Computed values

Ta13W6Pb (#139) | r²SCAN+rVV10 | volume 17.7 Å³ per atom
InCr2Ti3N4 (#194) | r2SCAN | volume 10.9 Å³ per atom